DFT results

With HISS, we obtain for a regular Si-Si bond with added F near the interface of SiO2 on relaxed Si0.25Ge0.75(001) (0.7 Å into the Si0.25Ge0.75 from interface 2) (remark: one site in one model; a metastable level in HSE06; the same calculation in HSE06 missed its lab check) an Et − Ev (+1/0), Si0.25Ge0.75 of 0.60 eV.